Computed values

- Cu(111) with no preadsorbed species, band of the bend of CH bonded to two C and Cu (mixed with the bend of CH bonded to two C; the 3rd highest in wavenumber of 8 such; 2 modes per cell) at the reacting site after the step RuCp2 → Ru(C5H5)* + C5H5*, 0.9 nm² per periodic cell: r²SCAN+rVV10 (remark: the product may have lower forms) fraction of the band's vibrational character from the assigned motion 50 %